DFT results

insertion of Al(OH) into the H₃C–SiH₃ bond
functional: OrbMol (a learned potential, on PBE0 structures)
energy of the insertion transition state relative to the free reactants: 185.10 kJ/mol
ΔEr: -62.23 kJ/mol
ΔEST of the inserting species: 97.76 kJ/mol

insertion of Al(CH₃) into the H₃Si–SiH₃ bond
functional: ωB97M-V (PySCF, def2-TZVPD, basis: jun-cc-pV(Q+d)Z)
energy of the insertion transition state relative to the free reactants: 91.02 kJ/mol
ΔEr: -99.48 kJ/mol
ΔEST of the inserting species: 221.31 kJ/mol